Simulation summary

* orthorhombic TiY2O5 in Pnma: r2SCAN+rVV10 net spin moment 0.00 μ_B/atom
* Fe3Cr3Si2B in P-62m: DFT-r2SCAN shear modulus G 110 GPa, elastic modulus 273 GPa
* Co3(AsO4)2 (cobalt orthoarsenate) in Cmce: r2SCAN+U maximum local magnetic moment 2.63 μB, magnetisation μ_0M 0.00 T, energy by which FM order is favored over the best competing order -5 meV per magnetic atom
* Sn3Si3Bi in P-3: DFT-r2SCAN net spin moment 0.00 μ_B/atom